* Ag2SnSe2Te (Cmc21, #36), under 1.5 GPa: mBJ theoretical E_gap 0.70 eV
* Zr3NiO (Cmcm, #63), uniaxially strained by +1% along [100]: DFT (r2SCAN) theoretical E_gap 0.00 eV
* BaAg2PbSSe3 (Cm, #8), same cell size and shape as BaAg2GeSSe3: hybrid DFT (HSE06) theoretical E_gap 0.00 eV
* Y4Zn4AlPb (P4/m, #83): DFT (PBEsol) theoretical E_gap 0.00 eV
* Ag5Al2 (I4/mmm, #139), under 5 GPa: HSE03 theoretical E_gap 0.00 eV
* Mo3Se4Te2 (P3m1), at 3 GPa: rSCAN theoretical E_gap 0.64 eV
* ZnSnBi2 (P4/mmm, #123): MN15-L theoretical E_gap 0.00 eV
* L21-TiNi2Al: hybrid DFT (HSE06) theoretical E_gap 0.00 eV; vs measured: band gap = 0 eV (Heusler, a metal, no gap)
* C12H10CuN12 (P-1, #2), biaxially strained by +0.75% in the (001) plane: r²SCAN+D3(BJ) theoretical E_gap 1.84 eV
* Rb4OsO4 (C2/m, #12): DFT (PBEsol) theoretical E_gap 0.36 eV
* Fe2CoAlC (P4/mmm, #123), under 3 GPa: OFR2 theoretical E_gap 0.00 eV
* Co2Pt (C2/m, #12), without spin polarization: v2-sregTM theoretical E_gap 0.00 eV